{"compound": "IrNi₂Si₆", "space_group": "P3̄m1, no. 164", "method": "PBE", "average volume per atom [A^3/atom]": 14.2}